DFT results

diamond-cubic Ge (Fd-3m), S on Ge's site next to interstitial O, at the measured lattice, charge 0, C1 symmetry by DFT-PBEsol => mean O–Ge distance over 2 neighbors of the defect O atom in a 64-site cell with one k-point 1.785 Å, mean S–Ge distance over 2 neighbors of the defect S atom in a 64-site cell with one k-point 2.340 Å